At the r2SCAN meta-GGA level, a (121) slab of olivine-type Ca2GeS4 shows a surface energy per unit area of 0.56 J m-2.
At the r2SCAN meta-GGA level, Na3Y4AgSe6S2 (space group R-3m) shows a net magnetization of 0.00 μB/atom.